nitrogen-on-oxygen substitutional defect in InGaZnO4 (amorphous), original O-site coordination: 1 Zn + 3 In at 1.91, 2.09, 2.18 and 2.27 Å, respectively by HSE06 (relaxed in HSE06) (remark: a learned potential made the glass; not checked against measurements, and a related check on crystals missed; one site in one model) -> (+/0) level's depth below the conduction band minimum 1.78 eV, (0/−) level's depth below the conduction band minimum 1.25 eV, (+/−) level relative to the valence band maximum 1.22 eV, (+/0) level relative to the valence band maximum 0.96 eV, (0/−) level relative to the valence band maximum 1.48 eV
O vacancy in amorphous In–Ga–Zn–O with a cation ratio In:Ga:Zn of 1:2:1, independent structural model 1 with 171 atoms by DFT (r2SCAN) (remark: a learned potential made the glass; not checked against measurements; the RPA puts such levels lower in energy) -> +2/0 transition level depth below the conduction band edge, from the global-minimum site of each charge state -0.39 eV
Cl on O's site in amorphous In-Ga-Zn oxide (In:Ga:Zn = 4:2:3), at an O site originally bonded to In at 2.10 Å, In at 2.11 Å, In at 2.18 Å by DD-PBE0 (remark: a learned potential made the glass; not checked against measurements; one site in one model; may include the glass's own relaxation; includes a lasting rearrangement of the glass) -> (+/−) level's depth below the conduction band minimum -0.99 eV
self-trapped holes (a peroxide at charge +2) in amorphous Ga-Zn oxide (Ga:Zn = 1:1), on atoms within a few Å of an O site at the top of the valence band, originally bonded to Zn at 1.90 Å, Zn at 1.91 Å, Zn at 1.93 Å by hybrid DFT (HSE06) (remark: a learned potential made the glass; not checked against measurements, and a related check on crystals missed; a single hole may be bound too weakly; one site in one model) -> (2+/+) level's depth below the conduction band minimum 1.93 eV, (+/0) level's depth below the conduction band minimum 2.51 eV, (2+/+) level relative to the valence band maximum 1.04 eV, (+/0) level relative to the valence band maximum 0.46 eV
O2 as a molecular interstitial in an amorphous oxide with cation composition In:Ga = 3:1, void-adjacent site whose q = 0 configuration is triplet O2 with neither O metal-bound by DD-PBE0 (remark: a learned potential made the glass; not checked against measurements, and a related check on crystals missed; one site in one model) -> (0/2−) level's depth below the conduction band minimum 0.69 eV, (0/−) level's depth below the conduction band minimum 0.95 eV, (−/2−) level's depth below the conduction band minimum 0.42 eV
O at an interstitial site in amorphous In-Zn oxide (In:Zn = 1:3 at. ratio), at a site where it rests at charge 0 as a peroxide ion, with O bonded to Zn at 1.98 Å, In at 2.18 Å, and O bonded to Zn at 1.94 Å, Zn at 2.08 Å, In at 2.27 Å by hybrid DFT (HSE06) (remark: a learned potential made the glass; not checked against measurements, and a related check on crystals missed; a single hole may be bound too weakly; one site in one model) -> (−/2−) level's depth below the conduction band minimum 1.07 eV, (−/2−) level relative to the valence band maximum 1.01 eV
O at an interstitial site in amorphous In-Ga oxide (In:Ga = 1:5 at. ratio), site where the 0 charge state forms a peroxide anion, each O coordinated to two Ga, at 1.93 and 2.01 Å for one O and 1.94 and 2.18 Å for the other by DD-PBE0 (remark: a learned potential made the glass; not checked against measurements, and a related check on crystals missed; one site in one model) -> (0/2−) level's depth below the conduction band minimum 1.91 eV, (0/2−) level relative to the valence band maximum 2.47 eV
vacant O site in amorphous Ga–Zn oxide (Ga:Zn = 5:1), independent structural model 4 with 174 atoms by hybrid DFT (HSE06) (remark: a learned potential made the glass; not checked against measurements; the RPA puts such levels lower in energy) -> +2/0 transition level depth below the conduction band edge, from the global-minimum site of each charge state 0.69 eV
oxygen interstitial defect in amorphous In-Ga-Zn oxide of metal composition In:Ga:Zn = 1:4:1, at a site where it rests at charge 0 as a peroxide ion, with O bonded to In at 2.17 Å, In at 2.23 Å, and O bonded to Ga at 1.93 Å, Ga at 2.02 Å by hybrid DFT (HSE06) (remark: a learned potential made the glass; not checked against measurements, and a related check on crystals missed; the RPA puts such levels lower in energy; one site in one model) -> (0/2−) level's depth below the conduction band minimum 1.11 eV
substitutional nitrogen impurity (N_O) in an amorphous oxide of In and Ga in the atomic ratio 1:2, on O site, pre-defect bond distances to Ga/In/In = 1.84/2.11/2.19 Å by DD-PBE0 (remark: a learned potential made the glass; not checked against measurements, and a related check on crystals missed; a single hole may be bound too weakly; one site in one model; includes a lasting rearrangement of the glass) -> (+/0) level's depth below the conduction band minimum 1.23 eV, (+/0) level relative to the valence band maximum 2.86 eV
N on O's site in amorphous In-Ga-Zn oxide (In:Ga:Zn = 2:3:1), mean over 4 sites with 2 In + 2 Ga around the replaced O by hybrid DFT (HSE06) (remark: a learned potential made the glass; not checked against measurements, and a related check on crystals missed; a single hole may be bound too weakly) -> (+/0) level's depth below the conduction band minimum 0.78 eV, (+/0) level relative to the valence band maximum 1.84 eV
F_O in amorphous In-Ga-Zn-O (In:Ga:Zn = 3:2:1), at the oxygen site whose three bonds to indium measured 2.08, 2.13 and 2.27 Å before defect formation by DFT (r2SCAN) (remark: a learned potential made the glass; not checked against measurements; one site in one model; in a larger cell the conduction band may take its electrons) -> (+/−) level's depth below the conduction band minimum -0.63 eV
hydrogen interstitial defect in amorphous In-Ga-Zn oxide of metal composition In:Ga:Zn = 5:1:6, mean of the samples by HSE06 (relaxed in HSE06) (remark: a learned potential made the glass; not checked against measurements; the RPA puts such levels lower in energy) -> level depth E_C − ε(+1/-1) with each charge at its own most stable site (charge -1 limited to the hydride form) -0.96 eV
an O vacancy in amorphous In-Ga-Zn oxide (In:Ga:Zn = 1:3:6), 154-atom sample no. 5 by HISS (remark: a learned potential made the glass; not checked against measurements) -> +2/0 transition level depth below the conduction band edge, from the global-minimum site of each charge state 0.35 eV
fluorine-on-oxygen substitutional defect in Ga2O3 (amorphous), at the oxygen site whose three bonds to gallium measured 1.83, 1.93 and 1.95 Å before defect formation by DD-PBE0 (remark: a learned potential made the glass; not checked against measurements; one site in one model) -> (+/−) level's depth below the conduction band minimum 0.18 eV
H at an interstitial site in amorphous In-Zn oxide (In:Zn = 1:2 at. ratio), mean of the samples by DFT (r2SCAN) (remark: a learned potential made the glass; not checked against measurements; the RPA puts such levels lower in energy) -> level depth E_C − ε(+1/-1) with each charge at its own most stable site (charge -1 limited to the hydride form) -1.24 eV
F_O in amorphous In-Ga-Zn-O (In:Ga:Zn = 2:1:2), O site with bonds of 1.88 Å to Zn, 2.07 Å to Ga, and 2.16 and 2.34 Å to In before substitution by HSE06 (relaxed in HSE06) (remark: a learned potential made the glass; not checked against measurements; one site in one model) -> (+/−) level's depth below the conduction band minimum -0.53 eV
substitutional nitrogen impurity (N_O) in an amorphous oxide of In and Zn in the atomic ratio 5:1, at the oxygen site bound to zinc at 1.86 and 1.98 Å and to indium at 2.04 Å before defect formation by HSE06 (relaxed in HSE06) (remark: a learned potential made the glass; not checked against measurements, and a related check on crystals missed; one site in one model) -> (+/0) level's depth below the conduction band minimum 0.36 eV, (0/−) level's depth below the conduction band minimum -0.35 eV, (+/−) level relative to the valence band maximum 1.98 eV, (+/0) level relative to the valence band maximum 1.62 eV, (0/−) level relative to the valence band maximum 2.34 eV
hydrogen interstitial defect in amorphous In-Ga-Zn oxide of metal composition In:Ga:Zn = 5:1:3, site mean by HISS (remark: a learned potential made the glass; not checked against measurements; some of its traps are shallow in r2SCAN, and may ionise in a larger cell) -> (+/−) level's depth below the conduction band minimum -0.69 eV, position of the +1/-1 charge-state transition below the conduction band bottom, once each charge state has taken any downhill hop -0.72 eV
vacant O site in amorphous In–Ga oxide (In:Ga = 2:1), independent structural model 2 with 180 atoms by DD-PBE0 (remark: a learned potential made the glass; not checked against measurements) -> +2/0 transition level depth below the conduction band edge, from the global-minimum site of each charge state -0.11 eV
N_O in amorphous In-Ga-Zn-O (In:Ga:Zn = 1:1:2), at the oxygen site bound to zinc at 1.92 and 1.95 Å and to indium at 2.11 Å before defect formation by DD-PBE0 (remark: a learned potential made the glass; not checked against measurements, and a related check on crystals missed; one site in one model; includes a lasting rearrangement of the glass) -> (+/−) level's depth below the conduction band minimum 0.87 eV, (+/−) level relative to the valence band maximum 2.59 eV
N on O's site in amorphous Ga-Zn oxide (Ga:Zn = 1:2), at an O site originally bonded to Ga at 1.86 Å, Ga at 1.87 Å, Zn at 2.00 Å by HSE06 (relaxed in HSE06) (remark: a learned potential made the glass; not checked against measurements, and a related check on crystals missed; the RPA puts such levels lower in energy; one site in one model) -> (+/−) level's depth below the conduction band minimum 1.21 eV
N_O in amorphous In-Ga-Zn-O (In:Ga:Zn = 10:1:1), mean over 3 sites with 3 In around the replaced O by hybrid DFT (HSE06) (remark: a learned potential made the glass; not checked against measurements, and a related check on crystals missed; a single hole may be bound too weakly) -> (+/0) level's depth below the conduction band minimum 0.61 eV, (0/−) level's depth below the conduction band minimum 0.05 eV, (+/0) level relative to the valence band maximum 1.47 eV, (0/−) level relative to the valence band maximum 2.04 eV
self-trapped holes (a peroxide at charge +2) in amorphous In-Ga-Zn oxide (In:Ga:Zn = 4:1:1), on atoms within a few Å of an O site at the top of the valence band, originally bonded to Zn at 2.01 Å, Zn at 2.02 Å, In at 2.13 Å, In at 2.27 Å by DD-PBE0 (remark: a learned potential made the glass; not checked against measurements, and a related check on crystals missed; a single hole may be bound too weakly; one site in one model) -> (2+/+) level's depth below the conduction band minimum 0.88 eV, (+/0) level's depth below the conduction band minimum 1.94 eV, (2+/+) level relative to the valence band maximum 1.97 eV, (+/0) level relative to the valence band maximum 0.92 eV
substitutional nitrogen impurity (N_O) in an amorphous oxide of In and Ga in the atomic ratio 1:1, at an O site originally bonded to Ga at 1.82 Å, In at 2.03 Å, Ga at 2.11 Å by DFT (r2SCAN) (remark: a learned potential made the glass; not checked against measurements, and a related check on crystals missed; the RPA puts such levels lower in energy; one site in one model; includes a lasting rearrangement of the glass) -> (+/−) level's depth below the conduction band minimum 0.58 eV
O-on-B substitutional defect paired with a neighbouring H adatom in unsupported monolayer h-BN by dielectric-dependent range-separated hybrid r²SCAN (remark: the conduction band edge is a weakly bound state; such values missed their lab check) -> (−/2−) level's depth below the conduction band minimum -0.14 eV
oxygen interstitial defect in amorphous In-Ga-Zn oxide of metal composition In:Ga:Zn = 2:1:1, site mean by HISS (remark: a learned potential made the glass; not checked against measurements, and a related check on crystals missed) -> (0/2−) level's depth below the conduction band minimum 1.28 eV, (0/2−) level relative to the valence band maximum 1.97 eV